First-principles data

Ba<sub>2</sub>Zn<sub>4</sub>Ga in P2<sub>1</sub>/m by r²SCAN → bulk modulus 34 GPa
SrMg<sub>5</sub>Ge<sub>3</sub> in Cmcm by r²SCAN → volume per atom 23.0 Å³ per atom